First-principles data

## amorphous gallium-zinc oxide (1:2 Ga:Zn), O atom (neighbours Ga at 1.87 Å (which has 4 O), Zn at 1.94 Å (4 O), Zn at 2.02 Å (4 O), Zn at 2.06 Å (4 O)), quenched structure 6, no defects, broadening of 1 eV, energy axis shifted so the ZnO peak matches experiment
r2SCAN with a full core hole results
remark: such values missed their lab check; a learned potential made the glass
rising-edge energy at 0.25 Mb in the O K-edge absorption spectrum: 532.84 eV
center of mass of the O K-edge XAS spectrum between 528 and 548 eV: 538.58 eV
O K-edge XAS peak position (1st of 2 peaks): 535.1 eV
photon energy of O K-edge absorption peak 2 of 2: 538.1 eV

## one Si atom on free-standing graphene with a six-atom hole (one ring) whose 6 rim atoms are replaced by O
rev-vdW-DF2 on r2SCAN+rVV10 geometries results
remark: barely checked against measurements; bonds of the sheet break open
ΔE_trap at the deepest site (relative to a pristine-sheet adatom, negative if trapped): -2.10 eV

## amorphous InGaZnO4 surface with 6.9 OH groups per nm², band of the symmetric C-H stretch of CH2 bonded to C and Zn (one mode per cell) at the reacting site after the step O-H* + ZnEt2 → O-ZnEt* + C2H6, 1.2 nm² surface cell
r2SCAN+rVV10 results
remark: one small patch, and a learned potential made the glass; the product may have lower forms
bond length averaged over the stretching bonds: 1.095 Å

## m-HfO2(001) on a-SiO2, Si atom (bonded to 3 O at 1.62 to 1.71 Å and 1 Si at 2.36 Å; 1.4 Å from the defect's centre; 1.5 Å into the amorphous SiO2 from the interface) at an O vacancy (charge 0; 2.0 Å into the amorphous SiO2 from the interface) in a stack
HSE06 ΔSCF results
remark: atoms' shifts narrowly missed their lab check; one small model of the interface; the frozen core made Si's shifts 12% too large in test molecules
ΔE_B(Si 2p) referenced to the average line position inside the a-SiO2 layer without the defect: -1.58 eV